DFT results

Calculations on ligand exchange between InCl3 and SiH3N(CH3)2 to give In(N(CH3)2)Cl2 and SiH3Cl in the gas phase with collision-limit rate theory on ωB97M-V//ωB97X-D3(BJ) (remark: not checked against measurements; no saddle was found, and the real rate may be far lower; the pair may be trapped as a complex) yield a log10 of an upper limit on the reaction probability per collision at 100 °C in the high-pressure limit of -6.9, a log10 of an upper limit on the reaction probability per collision at 200 °C in the high-pressure limit of -5.6, a log10 of an upper limit on the reaction probability per collision at 300 °C in the high-pressure limit of -4.7 and a log10 of an upper limit on the reaction probability per collision at 400 °C in the high-pressure limit of -4.1. Calculations on the gas-phase ligand exchange MoBr4 + Al(CH3)2Cl → MoBr3Cl + Al(CH3)2Br with collision-limit rate theory on ωB97M-V//ωB97X-D3(BJ) (remark: not checked against measurements; no saddle was found, and the real rate may be far lower) yield a log10 of an upper limit on the reaction probability per collision at 100 °C in the high-pressure limit of -0.5, a log10 of an upper limit on the reaction probability per collision at 200 °C in the high-pressure limit of -0.3, a log10 of an upper limit on the reaction probability per collision at 300 °C in the high-pressure limit of -0.3 and a log10 of an upper limit on the reaction probability per collision at 400 °C in the high-pressure limit of -0.2. Calculations on the protonolysis reaction ScCl3(g) + H2O2(g) → Sc(OOH)Cl2(g) + HCl(g) with collision-limit rate theory on ωB97M-V//ωB97X-D3(BJ) (remark: this method missed its lab check on rates; no saddle was found, and the real rate may be far lower) yield a log10 of an upper limit on the reaction probability per collision at 400 °C in the high-pressure limit of -0.1. With collision-limit rate theory on ωB97M-V//ωB97X-D3(BJ), we obtain for Rh(CH2CHCH2)(CO)2 + Zn(C2H5)2 → Rh(C2H5)(CO)2 + Zn(CH2CHCH2)(C2H5) (gas-phase ligand exchange) (remark: not checked against measurements; no saddle was found, and the real rate may be far lower; one step's saddle wasn't found in DFT) a log10 of an upper limit on the reaction probability per collision at 100 °C in the high-pressure limit of -12.4, a log10 of an upper limit on the reaction probability per collision at 200 °C in the high-pressure limit of -9.7, a log10 of an upper limit on the reaction probability per collision at 300 °C in the high-pressure limit of -7.9 and a log10 of an upper limit on the reaction probability per collision at 400 °C in the high-pressure limit of -6.6. With collision-limit rate theory on ωB97M-V//ωB97X-D3(BJ), we obtain for the gas-phase protolysis Ni(tmeda)Cl2 + N2H4 → Ni(NH2NH)(tmeda)Cl + HCl (tmeda: tetramethylethylenediamine) (remark: this method missed its lab check on rates; no saddle was found, and the real rate may be far lower; a ground state's spin is unsure) a log10 of an upper limit on the reaction probability per collision at 100 °C in the high-pressure limit of -20.0, a log10 of an upper limit on the reaction probability per collision at 200 °C in the high-pressure limit of -15.9, a log10 of an upper limit on the reaction probability per collision at 300 °C in the high-pressure limit of -13.3 and a log10 of an upper limit on the reaction probability per collision at 400 °C in the high-pressure limit of -11.4. Calculations on the gas-phase ligand exchange ScBr3 + Al(CH3)3 → Sc(CH3)Br2 + Al(CH3)2Br with collision-limit rate theory on ωB97M-V//ωB97X-D3(BJ) (remark: not checked against measurements; no saddle was found, and the real rate may be far lower; the pair may be trapped as a complex) yield a log10 of an upper limit on the reaction probability per collision at 100 °C in the high-pressure limit of -4.3, a log10 of an upper limit on the reaction probability per collision at 200 °C in the high-pressure limit of -3.1, a log10 of an upper limit on the reaction probability per collision at 300 °C in the high-pressure limit of -2.3 and a log10 of an upper limit on the reaction probability per collision at 400 °C in the high-pressure limit of -1.7. With collision-limit rate theory on ωB97M-V//ωB97X-D3(BJ), we obtain for the protonolysis reaction GaF3(g) + CH3OH(g) → Ga(CH3O)F2(g) + HF(g) (remark: this method missed its lab check on rates; no saddle was found, and the real rate may be far lower; the pair may be trapped as a complex) a log10 of an upper limit on the reaction probability per collision at 100 °C in the high-pressure limit of -2.5, a log10 of an upper limit on the reaction probability per collision at 200 °C in the high-pressure limit of -2.0, a log10 of an upper limit on the reaction probability per collision at 300 °C in the high-pressure limit of -1.7 and a log10 of an upper limit on the reaction probability per collision at 400 °C in the high-pressure limit of -1.4. With collision-limit rate theory on ωB97M-V//ωB97X-D3(BJ), we obtain for the gas-phase reaction MoO2Br2 + Si(OSiH3)3 → MoOBr2 + Si(O)(OSiH3)3 (second reactant: a molecular model of an E′ centre, which is a threefold Si with an unpaired electron; surface modeled: silica) (remark: not checked against measurements; no saddle was found, and the real rate may be far lower; the pair has a much lower bound form, so the molecule may stay on the site instead; the pair may be trapped as a complex) a log10 of an upper limit on the reaction probability per collision at 100 °C in the high-pressure limit of -6.1, a log10 of an upper limit on the reaction probability per collision at 200 °C in the high-pressure limit of -4.6, a log10 of an upper limit on the reaction probability per collision at 300 °C in the high-pressure limit of -3.6 and a log10 of an upper limit on the reaction probability per collision at 400 °C in the high-pressure limit of -2.9. With collision-limit rate theory on ωB97M-V//ωB97X-D3(BJ), we obtain for TaF5 + TiCl4 → TaClF4 + TiCl3F (gas-phase ligand exchange) (remark: not checked against measurements; no saddle was found, and the real rate may be far lower) a log10 of an upper limit on the reaction probability per collision at 100 °C in the high-pressure limit of -0.1, a log10 of an upper limit on the reaction probability per collision at 200 °C in the high-pressure limit of -0.1, a log10 of an upper limit on the reaction probability per collision at 300 °C in the high-pressure limit of -0.1 and a log10 of an upper limit on the reaction probability per collision at 400 °C in the high-pressure limit of -0.1. With collision-limit rate theory on ωB97M-V//ωB97X-D3(BJ), we obtain for CuCl + BH3 → CuH + BH2Cl (gas-phase ligand exchange) (remark: not checked against measurements; no saddle was found, and the real rate may be far lower) a log10 of an upper limit on the reaction probability per collision at 100 °C in the high-pressure limit of -2.9, a log10 of an upper limit on the reaction probability per collision at 200 °C in the high-pressure limit of -2.3, a log10 of an upper limit on the reaction probability per collision at 300 °C in the high-pressure limit of -1.9 and a log10 of an upper limit on the reaction probability per collision at 400 °C in the high-pressure limit of -1.6. Calculations on the gas-phase ligand exchange Ni(tmeda)Cl2 + BH3 → NiH(tmeda)Cl + BH2Cl (tmeda: tetramethylethylenediamine) with collision-limit rate theory on ωB97M-V//ωB97X-D3(BJ) (remark: not checked against measurements; no saddle was found, and the real rate may be far lower; a ground state's spin is unsure) yield a log10 of an upper limit on the reaction probability per collision at 100 °C in the high-pressure limit of -8.7, a log10 of an upper limit on the reaction probability per collision at 200 °C in the high-pressure limit of -6.7, a log10 of an upper limit on the reaction probability per collision at 300 °C in the high-pressure limit of -5.3 and a log10 of an upper limit on the reaction probability per collision at 400 °C in the high-pressure limit of -4.4. Calculations on the gas-phase insertion ScCl3 + SiF2 → Sc(SiClF2)Cl2 with collision-limit rate theory on ωB97M-V//ωB97X-D3(BJ) (remark: this method missed its lab check on rates; no saddle was found, and the real rate may be far lower; one step's saddle wasn't found in DFT; may be far slower at low pressure; the bond is only partly broken in the product) yield a log10 of an upper limit on the reaction probability per collision at 400 °C in the high-pressure limit of -0.2.